Simulation summary

compound & space group & functional & remark & result \\
\hline
Cs₄NiO₂Br₃ & P1̄ & r2SCAN+U & the magnetic order is undecided & maximum on-site magnetic moment 0.82 Bohr magnetons; net magnetization 0.03 T; magnetic energy difference ΔE = E_other − EFM (lowest-energy other order) 0.0 meV per magnetic atom \\
Mn₃Ge₂Sb & P6̄m2 & DFT (r2SCAN) & - & maximum on-site magnetic moment 3.04 Bohr magnetons; net magnetization 0.00 T; magnitude of the spin polarization at the Fermi level 0.0 %; magnetic energy difference ΔE = E_other − EFM (lowest-energy other order) -20 meV per magnetic atom \\
MgMnSi & P4/nmm & DFT (r2SCAN) & - & maximum on-site magnetic moment 3.92 Bohr magnetons; net magnetization 0.00 T; magnitude of the spin polarization at the Fermi level 0.0 %; magnetic energy difference ΔE = E_other − EFM (lowest-energy other order) -270 meV per magnetic atom \\
Co₇Al & P6̄m2 & DFT (r2SCAN) & - & maximum on-site magnetic moment 1.95 Bohr magnetons; net magnetization 1.54 T; magnitude of the spin polarization at the Fermi level 66 %; magnetic energy difference ΔE = E_other − EFM (lowest-energy other order) 124 meV per magnetic atom \\
Sc₂MnFeC₂ & P4̄2m & DFT (r2SCAN) & - & maximum on-site magnetic moment 2.68 Bohr magnetons; net magnetization 0.00 T; magnitude of the spin polarization at the Fermi level 0.0 %; magnetic energy difference ΔE = E_other − EFM (lowest-energy other order) -285.1 meV per magnetic atom \\
SrMn(AsO₄)₂ & P3̄ & r2SCAN+U & - & maximum on-site magnetic moment 2.60 Bohr magnetons; net magnetization 0.00 T; magnetic energy difference ΔE = E_other − EFM (lowest-energy other order) -1 meV per magnetic atom \\
MnHg₇O₂ & C2/m & DFT (r2SCAN) & - & maximum on-site magnetic moment 2.99 Bohr magnetons; net magnetization 0.00 T; magnitude of the spin polarization at the Fermi level 0.0 %; magnetic energy difference ΔE = E_other − EFM (lowest-energy other order) -10 meV per magnetic atom \\
ZnTcF₆ & R3̄ & DFT (r2SCAN) & - & maximum on-site magnetic moment 1.74 Bohr magnetons; net magnetization 0.34 T; magnetic energy difference ΔE = E_other − EFM (lowest-energy other order) 0.0 meV per magnetic atom \\